Computed values

Compound  Symmetry  Case  Functional  Remark  Result  experimental value
CrWS4  P-6m2  -  r2SCAN+rVV10  -  largest atom-resolved magnetic moment 1.65 μB; saturation magnetization 0.00 T; magnitude of the spin polarization at the Fermi level 0.00 %; min(E_non-FM) − E_FM -170 meV per magnetic atom  -
CdSiP2  Pna2_1, no. 33  -  r2SCAN  -  formation energy per atom -0.29 eV atom⁻¹  CdSiP2 (I-42d): formation enthalpy -108.8 kJ/mol
HfCuSi  Pnma, no. 62  -  PBEsol  -  shear modulus G 93 GPa; Young's modulus (Y) 236 GPa  -
YMgO2F  R3m, no. 160  -  r2SCAN  -  formation energy per atom -3.58 eV atom⁻¹  -
Cs2Cd3Te4  P2/c, no. 13  -  HSE06  -  calculated energy band gap 2.48 eV  Cs2Cd3Te4 (phase not stated): band gap 2.45 eV
K2Ti4O9  C2/m, no. 12  -  r2SCAN+U  -  calculated minimum direct energy gap 3.51 eV  -
TiSi39C40  Pm, no. 6  (10-2) face  r2SCAN  may be polar  specific surface energy 3.62 J m-2  -
Tl2Mg8Te9  Pm-3m, no. 221  -  r2SCAN+rVV10  -  crystallographic density D_x 4.67 g/cc; energy relative to the most stable decomposition products 74 meV per atom; cohesive energy of the solid 3.04 eV atom⁻¹  -